H interstitial near the amorphous Al2O3/amorphous SiO2 interface, within amorphous Al2O3, 2.6 Å off interface 1, attached to 1 O in charge state q = +1, to 2 Al in charge state q = -1 / TASK (remark: one site in one model; shallow levels aren't counted; its depth differs with its charge) / energetically favored charge state with the Fermi level at the top of the valence band of amorphous Al2O3 1 e / stable charge state at the CBM of amorphous Al2O3 -1 e